Computed values

Compound  System  Theory  Remark  Result
H at an interstitial site in low-density amorphous InGaZnO₄, ρ = 4.75 g cm⁻³  structure 2, 168 atoms per cell  HISS + transition-state theory with r²SCAN prefactors  a learned potential made the glass; the activation energy is too high, to judge by measurements  activation energy for defect diffusion (charge +1, 100–400 °C) 1.69 eV; log10 of the diffusion pre-exponential factor D0 in cm²/s, charge state +1, 100 to 400 °C -1.5
gas-phase dissociation SnH3(OSiMe3)⁻ → SnH2(OSiMe3)⁻ + H  -  ωB97M-V//ωB97X-D3(BJ)  not checked against measurements  dissociation energy (T = 0 K) 0.94 eV
amorphous In-Ga-O with In:Ga = 2:1  O atom (bonded to 3 In and 1 Ga; 2.02 Å from the defect) at interstitial H (charge -1; as a hydroxyl; nearest metals Ga at 2.3 Å, In at 2.6 Å, Ga at 2.7 Å, In at 3.0 Å and Ga at 3.5 Å)  LAK on r²SCAN geometries  such values missed their lab check; a learned potential made the glass; it may ionize in a larger cell; metals trap two of the electrons, and in HSE06 such forms are almost never as stable as charge +1; includes a lasting rearrangement of the glass  ¹⁷O quadrupole coupling constant (C_Q) -3.95 MHz
F_Si in the topmost plane of tetragonal MoSi₂(112) (Si termination)  F shifts off the site during geometry optimization  RPBE on rescaled rev-vdW-DF2 geometries  the same calculation in rev-vdW-DF2 missed its lab check on pure metals  reaction energy for substituting F for Si, consuming HF(g) and yielding ½ H₂(g) and Si(s) 0.03 eV; energy of the impurity at this site relative to the same kind of site 4.4 Å deep (negative means more stable here) -3.73 eV